DFT results

Calculations on GaMoO4F(100) surface in P4/nmm (13.6 Å film) with PBEsol yield a surface energy γ of 0.41 J/m². With HSE06, we obtain for a substitutional zinc impurity at the platinum site in Ti2Pt2Pd in P4/mbm (1 in 12) a near-Fermi-level density of states (DOS, window half-width ≈ 0.4 eV) of 0.367 states/eV per atom. Calculations on a substitutional titanium impurity at the zirconium site in Ba2ZrPdO6 in Fm-3m (1 in 4) with HSE06 yield a theoretical largest eigenvalue gap in the neighborhood of the Fermi level of 2.056 eV and a theoretical E_LUMO − E_HOMO of 2.056 eV. With PBEsol, we obtain for a neutral vacancy on the silicon sublattice in a sheet of AlPSiS (48-atom cell) (remark: doubtful) a VBM depth below vacuum of 5.65 eV. Calculations on ordered Cd0.6Zn0.4S(100) surface in C2 (13.4 Å film) with r2SCAN yield a surface energy γ of 0.90 J/m². With PET-MAD-S 1.6 (machine-learned potential), we obtain for Hf4Zr4C4N in C2/m a G_H of 105.8 GPa, an E_VRH of 253.4 GPa, a highest zone-center phonon frequency of the computed cell of 625.0 1/cm, an enthalpy of mixing ΔH_mix from the R-3m end members Hf8C4N and Zr8C4N of -2.541 meV/atom, a Poisson's ratio (Voigt–Reuss–Hill average) of 0.198 and a longitudinal wave speed c_L in a polycrystal of 5.454 km/s. Calculations on ordered Ta0.5Nb0.5Pd6Zn in I4/mmm with r2SCAN yield an atomic volume of 14.9 A^3/atom. Calculations on Cs2MgI4(100) surface in I4/mmm (14.5 Å film) with MS2 (remark: doubtful: it includes the strain energy of another functional's geometry) yield a surface energy γ of 0.12 J/m².